Crystal & Symmetry & Case & Theory & Result \\
\hline
Zr3GeO & Cmcm, no. 63 & - & r²SCAN & calculated density 7.17 g/cm^3; ΔE vs. competing phases 27 meV atom⁻¹; atomisation energy per atom 6.38 eV atom⁻¹; N(EF) 0.35 per eV per atom \\
(010)-oriented InCdAgS3 surface & Cm, no. 8 & - & r2SCAN+rVV10 & VBM depth below vacuum 6.06 eV \\
Cd4SnGe2SiAs8 & P1 & - & a photodiode's simulation (drift-diffusion, with HSE06's gap and carriers and r2SCAN+rVV10's spectrum) & photodetector bandwidth 95.54 GHz; bandwidth-efficiency product 92.03 GHz; J_sat 33809.6 A/cm²; quantum efficiency η at λ = 850 nm 96 % \\
Al3Zr6BC7 & R3m, no. 160 & - & r²SCAN & average volume per atom 12.8 Å³ per atom \\
Mo2NaRbO4 & P6_3/mmc, no. 194 & - & r2SCAN+U & magnetic moment per atom 0.00 μ_B/atom \\
AlNi2Si3 & R3m, no. 160 & - & phonons alone in r2SCAN, at 300 K & electron λ_mfp (300 K, r2SCAN, any SOC correction applied) 28.8 nm; phonon-limited electrical resistivity at 300 K 5.60 μΩ cm \\
lutetium hafnate (Lu2Hf2O7) & C2/m, no. 12 & - & r²SCAN & calculated electronic band gap 4.60 eV \\
SnSb4As3 & R3m & - & r²SCAN & G 21 GPa; Young's modulus 52 GPa \\
MgSnB2O6 & R-3, no. 148 & temperature: 300 & Boltzmann equation in r2SCAN & lattice thermal conductivity (κxx + κyy + κzz)/3 at 300 K (r2SCAN, BTE) 15.62 W/(m·K); κ_lat along the lowest-conductivity axis (T = 300 K, r²SCAN) 12.2 W/(m·K); ratio of κL in the most conductive direction to that in the least conductive at 300 K (Boltzmann transport, r²SCAN) 1.43; average frequency-normalised phonon linewidth at 300 K (Boltzmann transport, r2SCAN) 0.79 %; off-diagonal fraction κOD/κL at 300 K (BTE, r2SCAN) 1.58 % \\
Sn2Na2S3 & I2_13, no. 199 & - & r²SCAN & calculated density 3.58 g/cm^3; ΔE vs. competing phases 50 meV atom⁻¹; atomisation energy per atom 3.34 eV atom⁻¹ \\
AlAuS2 & I-42d, no. 122 & - & TASK & calculated TASK lowest direct band gap minus fundamental band gap 0.00 eV \\
Cd2AsI & P-4m2, no. 115 & - & r2SCAN+rVV10 & calculated density 5.36 g/cm^3; ΔE vs. competing phases 35 meV atom⁻¹; atomisation energy per atom 2.13 eV atom⁻¹ \\